Simulation summary

| Formula | Case | Theory | Remark | Result |
|---|---|---|---|---|
| clean Ru(0001) | surface Ru atom (bonded to 9 Ru, and to C of the adsorbate; 0.1 Å above the adsorbate-free surface's top heavy atom; one of 2 alike) beside intact adsorbed RuCpEt(CO)2, coverage 0.99 per nm² | RPBE ΔSCF on r2SCAN+rVV10 geometries | its lab check passed, but had no case like this; at best metastable, as a reacted form is lower | core-level Ru 3d5/2 binding energy (from the Fermi level, calibrated to one measured line) 279.71 eV; core-level Ru 3d5/2 binding-energy shift (relative to the substrate's own line) -0.28 eV |
| clean (110) surface of RuAl | surface Ru atom (bonded to H, 6 Al and 4 Ru; 0.1 Å above the adsorbate-free surface's top heavy atom; one of 2 alike) beside adsorbed atomic H, coverage 1.00 per nm² | r2SCAN ΔSCF on r2SCAN+rVV10 geometries | its lab check passed, but had no case like this; its calibration, in a metal, may not carry over | core-level Ru 3d5/2 binding energy (from the Fermi level, calibrated to one measured line) 278.63 eV |